Computed values

Within HSE12, a two-dimensional (2D) nanosheet of orthorhombic Ge<sub>2</sub>SeTe in Pmc2<sub>1</sub> (2 ML) (remark: doubtful: the cells may differ in a second way, such as a distortion that only some of them made, so their differences needn't come from the stated change) is found to have a calculated smallest direct gap of 1.050 eV.